Computed values

With harmonic transition-state theory on rev-vdW-DF2, we obtain for the reaction Ru(acac)3* → Ru(CH3C(O)CHC(CH2)O)(acac)2* + H* on Ru(0001) precovered with 7.5 H per nm² (1.59 nm² cell, acac: acetylacetonate) (remark: this method missed its lab check on clean surfaces' barriers; any barrier to entering the layer is left out; may be too fast, as any rise to the separated fragments isn't counted) a log10 of the reaction probability per collision from the gas (300 °C, if the layer doesn't block it) of 0.0.